Calculated properties

trigonal Bi3Ca9N2 in P-3m1 by SCAN+rVV10 -> electronic density of states near the Fermi level (within about 0.4 eV) 0.340 states/eV per atom
δ-AuSn in P63/mmc, Re substituting for Sn, 1 in 16 by r²SCAN+rVV10 -> electronic density of states near the Fermi level (within about 0.4 eV) 0.369 states/eV per atom, near-E_F spin polarization -3.16 %, largest atomic spin magnetic moment 2.523 μ_B
monoclinic Cr2Y2C3 in C2/m, P substitutional on C (3-fold site), 1 of 12 replaced by LDA -> electronic density of states near the Fermi level (within about 0.4 eV) 0.637 states/eV per atom
tetragonal Sc2Ba3O7 in I4/mmm, neutral interstitial Li atom, 60-atom host supercell by PBEsol (remark: doubtful: a missing or small moment may come from starting with too little spin, or none) -> electronic density of states near the Fermi level (within about 0.4 eV) 0.896 states/eV per atom